Task: estimate the HSE06 result for Os_Al in wurtzite AlN (space group P63mc, hexagonal) (total magnetic moment 0 μB for q = +1 and 1 μB for q = 0) (remark: such barriers missed their lab check, and real ones can be far lower).
Answer: Marcus barrier for electron capture in charge state +1 0.84 eV, classical barrier for hole capture at charge state 0 (configuration-coordinate diagram) 2.04 eV and Marcus barrier for valence-band hole capture by the 0 charge state 1.87 eV

Task: estimate the r2SCAN+rVV10 result for a polar o-phase (Pca21) Hf0.5Zr0.5O2 (111) layer between two grounded Pt (111) contacts (6 cation planes thick, ordered alloy, fcc Pt strained to fit the film, abrupt single-domain model, polarization counted from cubic fluorite, polarized from bottom to top, with one O vacancy just above cation plane 4 from the bottom (by its place in the cubic fluorite), on a site that is threefold in the bulk, one per 45 Å², neutral cell) (remark: not checked against measurements; an electrode reconstructed; includes a local reversal of the film's polarization; the defect may be spread over several sites; includes a change in the film far from the defect; includes a slide or shear of the stack; includes the electrode's rearranging).
Answer: uncorrected vacancy formation energy referenced to O2 at 0 K 3.86 eV

Task: estimate the HSE06 result for the (F_O–F_i) defect complex in baddeleyite (ZrO2) (charge -1, spin 1/2, on the O site with 3 Zr at a mean 2.09 Å, about C1 symmetry, nucleus: Zr with 6 O at 2.13 to 2.30 Å and 2 F at 2.31 to 2.52 Å, with the most spin).
Answer: integrated spin magnetization in the atom's Voronoi volume 0.525 electrons, local s-channel spin population (PAW-sphere projection) 0.043 electrons, integrated p spin density inside the atomic PAW sphere -0.002 electrons, atomic d spin population ρ_d (PAW sphere) 0.399 electrons and f-orbital spin population in the atom's PAW sphere 0.001 electrons

Q: What does r2SCAN with half a core hole give for an O atom (neighbours Ga at 1.85 Å (which has 4 O), Zn at 1.95 Å (4 O), Zn at 1.98 Å (4 O)) in a-Ga-Zn-O (cation ratio Ga:Zn = 1:1) (defect-free, quenched sample 2, rearranged to a lower-energy structure, broadened by 1 eV, energy axis aligned to the experimental ZnO peak) (remark: such values missed their lab check; a learned potential made the glass)?
A: The O K-edge absorption onset at a cross section of 0.25 Mb is 531.92 eV, the intensity-weighted mean energy of the O K-edge absorption (528–548 eV) is 538.91 eV, the O K-edge XANES peak energy (peak 1 of 3) is 535.3 eV, the energy position of oxygen K-edge XANES peak 2 of 3 is 538.2 eV and the E_peak (O K-edge absorption, peak 3 of 3) is 543.6 eV.

Q: What does ωB97M-V/C-PCM//B3LYP-D4 give for HF2⁻ attack, with NH4⁺, on the Si-Si bond of SiH2-Si in water, at an edge site of a ten-atom Si cluster capped with H that models a Si(100) surface (associative mechanism, 3 additional explicit waters, preformed etchant complex at 1 mol/L) (remark: this method missed its lab check; no saddle was found, so a constrained structure stands in for it)?
A: The Gibbs free energy of TS2 (Si–Si bond cleavage) relative to the separated reactants at 25 °C is 106.2 kJ/mol.

Q: What does rev-vdW-DF2 give for an ordered monolayer of the carboxylic acid C13H23F3O2 (R-COOH → RCOO* + ½ H2, R = 12,12,12-trifluorododecyl) on clean Au(111) (remark: this kind of calculation missed its lab check; without the herringbone reconstruction)?
A: The surface coverage that minimizes the energy per molecule (out of 3.43, 3.92 and 4.58) is 4.58 molecules/nm².

Task: estimate the HISS result for As_Se in zincblende ZnSe (space group F-43m, cubic) (total magnetic moment 1 μB for q = 0 and 0 μB for q = -1) (remark: such values missed their lab check).
Answer: structural relaxation energy of the q = 0 state from the atomic positions of the q = -1 state 0.41 eV, S_HR in charge state 0, from the geometry of charge state -1 23, effective phonon energy ħΩ in charge state 0, along the 0/-1 configuration coordinate 16 meV, structural relaxation energy of the q = -1 state from the atomic positions of the q = 0 state 0.61 eV, S_HR in charge state -1, from the geometry of charge state 0 24 and effective phonon energy ħΩ in charge state -1, along the 0/-1 configuration coordinate 25 meV

Task: estimate the DD-RSH-CAM result for Pd_Ga in ordered Ga0.5Al0.5Sb (space group P-4m2, tetragonal) (ordered alloy) (remark: this charge state isn't settled).
Answer: distance between Pd and its nearest neighbor Sb in the +1 charge state 2.56 Å and displacement of Pd from the lattice site in charge state +1 0.17 Å

Task: estimate the r2SCAN+rVV10 result for the etch step F(g) → F (on its neighbour Ge), with none of the surface's bonds parted (the first reaction of F• near the Ge-Ge back bond of (*Ge)2GeBr2; once the site has reacted with 1 Br2) on mono-Br-terminated Ge(100)-(2×1) (one Br bonded to each dimer atom) (1.28 nm² surface cell) (remark: includes the strain of a crowded layer; its electronic state is in doubt; one ligand starts as a bridge to another atom).
Answer: zero-point correction to ΔE_r, infinitely separated reactants to product 0.04 eV

Q: What does TASK give for an O vacancy near the interface of HfO2/SiO2 on Si(001) (1.7 Å into the amorphous SiO2 from interface 3, the second interface of SiO2 with HfO2, at a site bonded to 2 Si) (remark: one site in one model; one charge is only metastable; the same calculation in HSE06 missed its lab check)?
A: The thermodynamic charge-state transition energy (+1/0) from the top of the silicon valence band is -1.19 eV.

Task: estimate the rev-vdW-DF2 result for the decomposition of surface-bound (CH3)3CNH2 to surface-bound CH3C(CH2)(CH3)NH2 and H on Ir(111) with 7.8 coadsorbed NH per nm² (surface cell area 1.03 nm²) (remark: the layer has a lower arrangement that the search missed; the barrier may be too high, as the path starts above the reactants' lowest state; the layer rearranges into a higher form than its reference, and a lower one may exist).
Answer: d(C–H) at the transition state for the bond being cleaved 1.57 Å, imaginary frequency of the transition state (magnitude, rigid slab) 903 cm⁻¹, net Bader charge of the adsorbate at the transition state -0.08 e and change in forward activation energy on including zero-point energy -0.16 eV

Q: What does r²SCAN give for Ag (space group Fm-3m) (in shear on (001) along [110], other stresses relaxed) (remark: past the first instability in r2SCAN)?
A: The strain energy at 14% shear strain is 38.8 meV per atom, the strain energy at 17.5% shear strain is 55.6 meV per atom, the strain energy at 21% shear strain is 73.0 meV per atom and the strain energy at 24.5% shear strain is 90.0 meV per atom.

Task: estimate the scalar-relativistic MP2 result for a single gas-phase pair of neutral Re and Ir atoms (lowest state found, head-on (180° c.m. scattering), c.m. energies) (remark: not checked against measurements; lacks spin-orbit coupling, which matters here; far from CCSD(T), as second order isn't enough).
Answer: internuclear separation at closest approach for E = 1 eV 1.718 Å, internuclear separation at closest approach for E = 3 eV 1.678 Å and internuclear separation at closest approach for E = 10 eV 1.583 Å

Q: What does GGA-PBEsol give for the band of the C-H stretch of CH2 bonded to two Mo and O (the higher in wavenumber of 2 such; one mode per cell) at the reacting site after the step OMe* → H2C=O* + H* (earlier: OMe is adsorbed alone) on clean Mo(110) (cell area 1.1 nm²) (remark: such values missed their lab check in r2SCAN+rVV10; the product may have lower forms)?
A: The harm. freq. is 2942 cm⁻¹.

Task: estimate the LAK on r2SCAN geometries result for Si-doped InAlP2 (P-4m2, 6.25% of In sites substituted, 6.8×10²⁰ cm⁻³) (periodically doped ordered alloy, neutral impurities, r2SCAN cell parameters from before doping, excluding SOC) (remark: not checked against measurements).
Answer: number of delocalised electrons contributed per dopant 1

Task: estimate the RPBE//rev-vdW-DF2 result for incoming H atom adsorbed on Ru(0001) with 11.8 F per nm² already on the surface (surface cell area 1.02 nm²) (remark: the same calculation in rev-vdW-DF2 missed its lab check on clean surfaces).
Answer: E_form (ref. H2(g)) 0.02 eV and adsorption energy relative to that on the clean surface (positive = destabilized) 0.49 eV